Crystal & Symmetry & System & Theory & Migration barrier for Zn by vacancies along the easiest path, by HSE06 [eV] \\
\hline
tetragonal ordered ZnSe$_{0.5}$S$_{0.5}$ & P$\bar{4}$m2 & ion: Zn, by: vacancy, directions: 1 & a search for hops corrected in HSE06 (with a learned potential, which alone relaxed some or all structures) & 0.95 \\